## MoIr (P4/mmm), (101) surface, 8.9 Å film
r²SCAN+D3(BJ)-ATM results
WF: 5.01 eV